Simulation summary

- Mn1 Rb3 S8 Sc3 (space group R-3m): r2SCAN+rVV10 average Rb Bader charge 0.81 e, average Mn Bader charge 1.39 e, average Sc Bader charge 1.88 e, average S Bader charge -1.18 e